Calculations on spinel zinc indate [Fd-3m] with r²SCAN+U yield a formation energy from the elements of -1.84 eV/atom. Calculations on RuY11F36 [P1] with r²SCAN0 yield a formation energy from the elements of -4.36 eV/atom. Calculations on ordered ThSb0.5P0.5 [R-3m] with DFT (r2SCAN) yield a formation energy from the elements of -1.43 eV/atom. With DFT (r2SCAN), we obtain for Sc2AsS [P6_3/mmc] a formation energy from the elements of -1.84 eV/atom. Calculations on IrTi5 [Cmmm] with DFT (r2SCAN) yield a formation energy from the elements of -0.36 eV/atom. With HSEsol, we obtain for monoclinic copper germanium sulfide [Cc] a formation energy from the elements of -0.46 eV/atom. In experiments on it, the formation enthalpy is -213.7 kJ/mol (298 K, EMF). With DFT (r2SCAN), we obtain for Cu4Y3Si4 [Immm] a formation energy from the elements of -0.68 eV/atom. With rev-vdW-DF2, we obtain for Bi3Te4 [R-3m] a formation energy from the elements of -0.16 eV/atom.